Calculated properties

crystal  case  theory  quadrupole coupling eQVzz/h of ¹¹B [MHz]  net spin on the atom (in its Voronoi cell) [electrons]
hexagonal boron nitride  Al-B pair ($\mathrm{Al_{B}}$–$\mathrm{B_{N}}$), at the measured lattice, charge +3, spin 1/2, about Cs symmetry, nucleus: B with 3 N at 1.43 to 1.55 Å, 2.47 Å from the atom with the most spin  r2SCAN on HSE06 geometries  3.60  0.024